Calculated properties

- monoclinic Co6NiAgCu4 (space group Cm): HSE V/N 12.6 A^3/atom
- monoclinic TaMoAs4 (space group P2/m): r²SCAN V/N 17.5 A^3/atom
- Co4PdNi (space group P-6m2): r²SCAN V/N 11.5 A^3/atom
- V3Au2 (space group I4/mmm): PET-MAD-S 1.6 (machine-learned potential) V/N 14.9 A^3/atom